Computed values

ωB97M-V//PBE0-D3(BJ) predicts that the gas-phase reaction YCl2 → YCl + Cl (remark: not checked against measurements) has a bond dissociation enthalpy at 298 K of 474.3 kJ/mol, a Gibbs free energy of reaction at 298 K and 1 bar of 445 kJ/mol, a Gibbs free energy of reaction at 500 K and 1 bar of 423 kJ/mol and a Gibbs free energy of reaction at 700 K and 1 bar of 402 kJ/mol.
CCSD(T)//PBE0-D3(BJ) gives the gas-phase reaction AsPhCl2 → AsCl2 + Ph (remark: not checked against measurements) a bond dissociation enthalpy at 298 K of 304.2 kJ/mol.
r2SCAN-D4//PBE0-D3(BJ) predicts that the gas-phase reaction TiHCl3 → TiHCl2 + Cl has a bond dissociation enthalpy at 298 K of 435.0 kJ/mol.
ωB97M-V//PBE0-D3(BJ) gives the gas-phase reaction Cu(acac)(vtms) → Cu(acac) + SiMe3(vinyl) (acac: acetylacetonato, vtms: vinyltrimethylsilane) (remark: this method missed its lab check) a bond dissociation enthalpy at 298 K of 159.9 kJ/mol, a Gibbs free energy of reaction at 298 K and 1 bar of 105 kJ/mol, a Gibbs free energy of reaction at 500 K and 1 bar of 65 kJ/mol and a Gibbs free energy of reaction at 700 K and 1 bar of 26 kJ/mol.
ωB97M-V//PBE0-D3(BJ) predicts that the gas-phase reaction TaO(OH)3 → TaO(OH)2 + OH (remark: not checked against measurements) has a bond dissociation enthalpy at 298 K of 527.0 kJ/mol, a Gibbs free energy of reaction at 298 K and 1 bar of 476 kJ/mol, a Gibbs free energy of reaction at 500 K and 1 bar of 442 kJ/mol and a Gibbs free energy of reaction at 700 K and 1 bar of 409 kJ/mol.
CCSD(T)//PBE0-D3(BJ) predicts that the gas-phase reaction Si(nPr)Cl3 → Si(nPr)Cl2 + Cl has a bond dissociation enthalpy at 298 K of 463.6 kJ/mol.
ωB97M(2)//PBE0-D3(BJ) predicts that the gas-phase reaction PH2(SiMe3) → PH2 + SiMe3 has a bond dissociation enthalpy at 298 K of 319.5 kJ/mol.
CCSD(T)//PBE0-D3(BJ) gives the gas-phase reaction ZnEt2(thf) → ZnEt2 + THF (thf: tetrahydrofuran) (remark: not checked against measurements) a bond dissociation enthalpy at 298 K of 37.3 kJ/mol.